First-principles data

[r²SCAN+rVV10] RuIrTaSe6 (space group No. 31): V/N = 21.4 Å³/atom
[r²SCAN] FeNi2Ge3(121) slab (space group No. 62): work function Φ = 4.58 eV
[r²SCAN+rVV10] ZrWSe4 (space group No. 194): V/N = 24.9 Å³/atom
[r²SCAN] Nb2SiO5 (space group No. 2): net magnetization = 0.00 μB/atom